DFT results

Q: What does HSE12 give for Co4AgSe8 (001) (space group F-43m, cubic) (14.9 Å slab)?
A: The calculated band gap is 0.00 eV.